Computed values

Q: What does r2SCAN+rVV10 give for SiMe2Cl2 adsorbed on Ru(0001), with a quarter layer of O in hcp hollows (2×2) (coverage 0.99 per nm², intact) (remark: at best metastable, as a reacted form is lower in r2SCAN+rVV10)?
A: The d_min(Cl_ads-Ru_surf) is 2.56 Å and the largest change in Si-Cl bond length on adsorption is 0.073 Å.